First-principles data

LuCu2Si2 in I4/mmm, on the lattice of CaCu2Si2; GGA-PBEsol; resistivity times mean free path, ρλ (along c) 12.98 10⁻¹⁶ Ω m²
NaNO2 in Imm2, +1% biaxial strain in the (010) plane; GGA-PBEsol; energy relative to the unstrained cell 0.100 meV/atom; mean in-plane stress, positive in tension 0.488 GPa